First-principles data

Task: estimate the r2SCAN+rVV10 result for KCa3GaAl2Ge3O14 [Cm].
Answer: rigidity modulus 45 GPa and tensile modulus 117 GPa

Task: estimate the a model fitted to full electron-phonon transport (PBEsol, on bands fitted to HSE06's) result for monoclinic Ba₂Pd(PO₄)₂ [C2/m] (remark: not converged).
Answer: maximum n-type power factor (direction-averaged, from a model fitted to full matrix elements) 2.4 μW/(cm K²)

Task: estimate the r2SCAN result for monoclinic InAlSe₃S₂ [Cc].
Answer: D_calc 3.96 g/cm3, energy above the convex hull of competing phases 81 meV/atom and cohesive energy of the solid 3.40 eV per atom

Q: What does Meep, on r2SCAN give for orthorhombic Ni₃B [Pnma]?
A: The wire-grid polarizer extinction ratio at 193 nm is 21.1 dB and the wire-grid polarizer transmittance at 193 nm is 28 %.

Task: estimate the r2SCAN result for tetragonal Ho₅RhAu₉ [I4mm].
Answer: D_calc 14.84 g/cm3, energy above the convex hull of competing phases 34 meV/atom and N(E_F) 0.35 per eV per atom

Q: What does r2SCANh give for orthorhombic Ga₂Al₅P₅S₃ [Pmc2₁]?
A: The ΔH_f is -0.85 eV per atom.

Q: What does r2SCAN give for orthorhombic Sc₃CoC₄ [Immm] (spin-orbit: if heavy)?
A: The minimum over directions of the phonon-limited resistivity ρ at 300 K (r2SCAN, with SOC correction if any) is 24.70 μΩ-cm, the ratio of worst-direction to best-direction resistivity in r2SCAN, after any SOC correction is 7.63, the r2SCAN Ziman electron-phonon resistivity at 77 K, SOC-corrected where applicable is 3.16 μΩ-cm, the temperature coefficient of the phonon-limited resistivity at 300 K (r2SCAN, with any spin-orbit correction) is 0.454 % per K, the Drude relaxation time at 300 K (r2SCAN, with any spin-orbit correction) is 11.8 fs and the r2SCAN plasma energy including any spin-orbit correction is 3.18 eV.

Q: What does HSE06, on the structure from r2SCAN give for monoclinic KAsP₂O₇ [C2]?
A: The HSE06 electronic dielectric constant is 2.61.

In experiments on PbWO4 (I41/a), the bulk modulus is 64 GPa (scheelite type, high-pressure unit-cell compression).
Q: What does r2SCAN give for scheelite-type PbWO₄ [I4₁/a]?
A: The bulk elastic modulus is 76 GPa.

Task: estimate the r2SCAN result for cubic Ni₃Zn [Pm-3m].
Answer: volume per atom 11.0 Å³ per atom

Experimentally, CuMoO4 (α, P-1) has a bulk modulus of 67 GPa (powder, second-order Birch-Murnaghan fit, B0' fixed at 4, high-pressure XRD).
Q: What does r2SCAN+U give for monoclinic CuMoO₄ [P2₁/c]?
A: The bulk elastic modulus is 28 GPa.

Q: What does PBEsol give for A15 Nb₃Ga?
A: The magnetization M is 0.00 μB per atom.

Task: estimate the r2SCAN result for InGa12AlN14 [Pmc21].
Answer: ΔH_f -0.67 eV per atom

When PbCO3 (Pnma) is measured, the band gap is 4.4 eV.
Q: What does HSE06 with spin-orbit coupling give for hexagonal PbCO₃ [P6₃mc]?
A: The fraction of the CBM spin texture along a single axis (HSE06) is 50 %, the CBM spin splitting (HSE06) is 7 meV, the HSE06 band-gap energy (SOC included) is 4.02 eV, the VBM spin splitting (HSE06) is 11 meV, the linear spin-splitting coefficient at the conduction band minimum (HSE06) is 0.23 eV Å and the overall single-axis fraction of the CBM spin texture (HSE06) is 50 %.

Q: What does r2SCAN give for Sc2SeS [P-6m2]?
A: The ΔH_f is -1.93 eV per atom.

Task: estimate the r2SCAN result for orthorhombic Pd₃Au₂Cd [Cmmm].
Answer: D_calc 13.92 g/cm3, energy above the convex hull of competing phases -5 meV/atom, cohesive energy of the solid 3.64 eV per atom and N(E_F) 0.24 per eV per atom

Task: estimate the r2SCAN+DMFT at 600 K with no U on the anions result for monoclinic VO [C2/m].
Answer: DMFT optical spectral weight below 0.5 eV relative to band theory 55 %, daylight transmittance of a 10 nm film of the metal from dynamical mean-field theory 44 %, DMFT-calculated solar-weighted absorptance of the optically smooth metal 50 %, optical absorption coefficient α at λ = 633 nm (DMFT) 50.4 per μm, DMFT reflectance at 633 nm 48 % and PM-state gap in the DMFT optical-response calculation 0.0 eV

Task: estimate the r2SCAN+rVV10 result for hexagonal Ba₃MgTe₂S₃ [P6₃/m].
Answer: rigidity modulus 8 GPa and tensile modulus 23 GPa

Q: What does linear response in r2SCAN give for cubic Tm₄S₃ [Pm-3m]?
A: The electron-phonon coupling parameter λ_el-ph is 0.58.

Experiment gives Re2B (hexagonal) a superconducting temperature of 2.8 K.
Task: estimate the Eliashberg theory (on r2SCAN's linear response, with PBEsol's spin-orbit correction) result for monoclinic Re₂B [C2/m] (spin-orbit: if heavy).
Answer: superconducting critical temperature T_c from the isotropic Eliashberg equations 0.0 K, anisotropic Migdal–Eliashberg critical temperature T_c (r²SCAN, SOC-corrected where applicable) 0.0 K, electron-phonon coupling parameter λ_el-ph 0.33, r2SCAN logarithmically averaged phonon energy ħω_log, with the spin-orbit coupling correction if any 23.7 meV, γ (r2SCAN, with SOC correction if any) 2.73 mJ/(mol K²) and λ⟨ω²⟩ (r2SCAN, with any SOC correction) 387 meV²

Q: What does HSE06 give for rhombohedral P₄Se₃ [R3m]?
A: The theoretical direct gap E_g^dir is 2.36 eV.

Q: What does r2SCAN+rVV10 give for monoclinic Mn₂Sb₂S₅ [C2/m]?
A: The D_calc is 4.38 g/cm3, the energy above the convex hull of competing phases is 73 meV/atom and the cohesive energy of the solid is 3.69 eV per atom.

Q: What does isotropic Eliashberg theory in r2SCAN give for LiNiPdSb [P4/nmm]?
A: The r2SCAN-based critical temperature within the isotropic Migdal–Eliashberg formalism is 1.2 K.

Task: estimate the HSE06+D3 result for orthorhombic BaCd₂Sb₂ [Pnma].
Answer: magnetization M 0.00 μB per atom

Q: What does r2SCAN give for tetragonal BaRh₂Sb₂ [I4/mmm]?
A: The bulk elastic modulus is 65 GPa.

Task: estimate the HSE06 result for Mg2CdTe3 [P42/mmc].
Answer: ΔH_f -0.80 eV per atom

Task: estimate the r2SCAN+U result for triclinic Sm₇Mo₇O₃₀ [P-1] (remark: 4f moments left out; the magnetic order is undecided).
Answer: magnetization M 0.07 μB per atom

Q: What does r2SCAN+rVV10 give for cubic PbSe₂ [Pa-3]?
A: The D_calc is 6.56 g/cm3, the energy above the convex hull of competing phases is 67 meV/atom and the cohesive energy of the solid is 3.21 eV per atom.

Q: What does r2SCAN give for monoclinic MoO₃ [P2₁]?
A: The bulk elastic modulus is 33 GPa.

Task: estimate the HSE06 result for ZrNbO3N [P21/c].
Answer: total (electronic + ionic) dielectric constant 23.9

Q: What does r2SCAN give for the tetragonal CsCuGeSe₃ (101) surface [P4cc] (remark: perhaps lowered by a distortion)?
A: The surface formation energy is 0.22 J m⁻².

Task: estimate the Boltzmann equation in the hybrid HSE06 result for monoclinic CuTaO₃ [C2/m] (temperature: 300).
Answer: phonon thermal conductivity κ_ph in the direction where it is lowest, from the Boltzmann equation with HSE06 at 300 K 2.84 W/m-K, κ_L,max/κ_L,min at 300 K (HSE06, BTE) 2.45, average frequency-normalised phonon broadening at 300 K at the HSE06 level 2.2 % and relative coherence contribution to the lattice thermal conductivity at 300 K (HSE06) 7.00 %